compound & method & remark & electron barrier [eV] & hole barrier [eV] \\
\hline
Fd$\bar{3}$m ZrMo$_{2}$(110) contact to Fm$\bar{3}$m CsH(110) & r2SCAN+rVV10 with HSE06 band edges & this method failed a lab check: a barrier's change between two metals on one substrate & 0.46 & 2.76 \\
P$\bar{3}$m1 Ta$_{2}$C(0001) contact to I$\bar{4}$2d ZnSnP$_{2}$(101) & r2SCAN+rVV10 with HSE06 band edges & this method failed a lab check: a barrier's change between two metals on one substrate & 1.08 & 0.64 \\